DFT results

trigonal ordered Rb$_{1.5}$Na$_{0.5}$CrO$_4$ [No. 164] was studied in r2SCAN shifted to the HSE06 gap, where its lowest photon energy with direct absorption coefficient α$_{dir}$ ≥ 1 μm⁻¹ equals 4.57 eV, its calculated optical absorption onset relative to E$_g$ equals 0.03 eV, its lowest photon energy with direct absorption coefficient α$_{dir}$ ≥ 10 μm⁻¹ equals 4.65 eV, its direct absorption coefficient at 589 nm equals 0.00 per μm and its theoretical maximum power conversion efficiency of a 0.5 μm thick solar cell from direct absorption equals 0.0 %. Within r2SCAN+U shifted to the HSE06 gap, Mg6NiCoO8 [P4/mmm] is found to have a lowest photon energy with direct absorption coefficient α$_{dir}$ ≥ 1 μm⁻¹ of 4.88 eV, a calculated optical absorption onset relative to E$_g$ of 0.38 eV, a lowest photon energy with direct absorption coefficient α$_{dir}$ ≥ 10 μm⁻¹ of 5.25 eV, a direct absorption coefficient at 589 nm of 0.00 per μm and a theoretical maximum power conversion efficiency of a 0.5 μm thick solar cell from direct absorption of 0.0 %.